At the HSE06 level, a Sc_Hf center in Hf2TiInC (P2/m) (1 in 12) shows a substitution energy E_sub of -0.54 eV.
At the r2SCAN+rVV10 level, an Au_Ir center in IrGe4 (P3121) (1 in 6) shows a substitution energy E_sub of 1.87 eV.
At the r2SCAN+rVV10 level, P substituting for As in Hf6MnAs2 (P-62m) (1 in 6) (remark: doubtful: it includes the strain energy of another functional's geometry) shows a substitution energy E_sub of -0.33 eV.
According to HSE06, a Ba_Rb center (next to 3 Cu, 4 K, 4 Rb and 3 Sb) in Rb3K2CuSb2 (R-3m) (1 in 12) (remark: doubtful) has a substitution energy E_sub of 0.27 eV.
According to HSE06, a Cd_Hg center in Ag2HgSnSSe3 (Cm) (1 in 4) (remark: doubtful: it includes the strain energy of another functional's geometry) has a substitution energy E_sub of -0.93 eV.
At the r2SCAN+rVV10 level, a P_N center in H4MnAs3NS6 (R3) (1 in 4) (remark: doubtful: it includes the strain energy of another functional's geometry) shows a substitution energy E_sub of 2.53 eV.
At the SOGGA level, a Sb_Si center in CsCl-type ruthenium monosilicide (Pm-3m) (1 in 16) (remark: doubtful: it includes the strain energy of another functional's geometry) shows a substitution energy E_sub of 2.83 eV.
According to PBEsol, a Ti_Zr center in Zr2PdAl3 (R-3m) (1 in 8) has a substitution energy E_sub of 0.51 eV.
According to r2SCAN, Pt substituting for Rh in RhBiSe (P213) (1 in 8) has a substitution energy E_sub of 0.27 eV.
At the PBEsol level, an In_Zn center (site 1 of 2) in zinc telluride (ZnTe) (Pmmn) (1 in 12) shows a substitution energy E_sub of 1.04 eV.
At the r2SCAN level, a Br_B center in V3B2 (P4/mbm) (1 in 12) shows a substitution energy E_sub of 5.12 eV.
At the r2SCAN level, a Bi_Te center in ordered PbSe0.75Te0.25 (P4/mmm) (1 in 4) shows a substitution energy E_sub of 1.68 eV.
At the MACE-MPA-0+D3(BJ) (machine-learned potential) level, a Rh_Ga center (site 1 of 2) in gallium(II) selenide (GaSe) (P-6m2) (1 in 16) shows a substitution energy E_sub of 1.83 eV.
At the PET-OMat-S (machine-learned potential) level, S substituting for P in CoPSe (P21/c) (1 in 8) shows a substitution energy E_sub of 0.40 eV.
According to r2SCAN, a Cd_Zn center in Pd8AuZn2 (Immm) (1 in 6) has a substitution energy E_sub of 0.58 eV.
According to PET-MAD-S 1.6 (machine-learned potential), an Au_Ir center in Hf3Ir2CuAl3 (P31m) (1 in 6) has a substitution energy E_sub of 1.12 eV.
According to PET-OMAD-S (machine-learned potential), a P_Se center in BaAg2SnS2Se2 (C2) (1 in 8) has a substitution energy E_sub of 1.32 eV.
At the PBEsol level, a Mn_Bi center in Sc4BiTe3 (I4/mmm) (1 in 4) shows a substitution energy E_sub of 1.96 eV.
At the LDA level, a Se_S center (site 1 of 2) in tin(II) sulfide (SnS) (P4/m) (1 in 16) shows a substitution energy E_sub of 0.23 eV.
According to PET-OMat-S+D3(BJ) (machine-learned potential), As substituting for C in Y2CBr2 (R-3m) (1 in 7) has a substitution energy E_sub of -1.77 eV.
At the r2SCAN+SOC level, a B_C center (site 4 of 6) in Ta4NbV3C8 (Pmm2) (1 in 16) shows a substitution energy E_sub of 0.28 eV.
At the r2SCAN+D3(BJ) level, a Sb_Ge center in YPdZnGe2 (I-4m2) (1 in 10) (remark: doubtful) shows a substitution energy E_sub of 0.61 eV.
According to r2SCAN+D3(BJ)-ATM+SOC, Ca substituting for Sr (9-fold site) in Sr3Cu2O7 (I4/mmm) (1 in 12) (remark: doubtful: it includes the strain energy of another functional's geometry) has a substitution energy E_sub of 0.03 eV.
At the r2SCAN level, an Au_Ni center in RhNiP (P4/nmm) (1 in 8) shows a substitution energy E_sub of 3.04 eV.
At the PBEsol level, an O_S center in Yb2MnS4 (I41/amd) (1 in 16) (remark: doubtful) shows a substitution energy E_sub of -1.85 eV.
According to TM, B substituting for As (6-fold site) in As2Se3 (C2/m) (1 in 12) (remark: doubtful: it includes the strain energy of another functional's geometry) has a substitution energy E_sub of 0.95 eV.
According to SevenNet-0+D3(BJ) (machine-learned potential), Se substituting for Te (site 5 of 7) in Bi2Sb4S2Te7 (P3m1) (1 in 21) has a substitution energy E_sub of -0.30 eV.
According to r2SCAN, a Ge_Sb center (11-fold site) in Li2Sb (P-62c) (1 in 12) (remark: doubtful) has a substitution energy E_sub of 1.47 eV.
At the PBEsol level, a Cu_Ni center in Cu3Au-type Ni3Sn (1 in 24) shows a substitution energy E_sub of 0.17 eV.
At the r2SCAN level, a Ga_Al center (next to 4 P) in ordered AlP0.75As0.25 (P-4m2) (1 in 16) shows a substitution energy E_sub of 0.47 eV.
At the PBEsol level, an In_Ga center in Zr4GaSi (I422) (1 in 4) shows a substitution energy E_sub of 1.23 eV.
At the PBEsol level, a Sr_Ca center in CaTi2O4 (Cmcm) (1 in 6) shows a substitution energy E_sub of 0.65 eV.